DFT results

We ran PBEsol ΔSCF on r2SCAN+rVV10 geometries on a surface Cu atom (bonded to 9 Cu, and to Mo of the adsorbate; level with the adsorbate-free surface's top heavy atom) beside the adsorbed product of the step MoCl4* → MoCl3* + Cl* (earlier: MoCl5 dissociates at its bond to Cl) on pristine Cu(111) (surface coverage 1.14 nm⁻²) (remark: its lab check passed, but had no case like this; the product may have lower forms) and found that its binding energy of the Cu 2p3/2 photoemission line (zero at the Fermi level, calibrated using one measured line) is 932.62 eV and its EB(Cu 2p3/2) − EB(substrate Cu 2p3/2) is -0.19 eV.